Computed values

With r²SCAN+rVV10, we obtain for thiophene adsorbed on α-cristobalite SiO2(101) with 2.4 OSiMe3 and 2.4 OH per nm² (intact molecule, surface coverage 0.61 nm^-2) (remark: not checked against measurements; one of several forms of this termination) an E_slab+ads − E_slab − E_ads,free of -0.51 eV.